GdMoO4 in I41/amd
functional: PBEsol+U
magnetic moment: 1.32 μ_B/atom

Y2CuAgSe4 in Pm, +2.4% biaxial strain in the (001) plane
functional: GGA-PBEsol
volume per atom: 24.3 Å³ per atom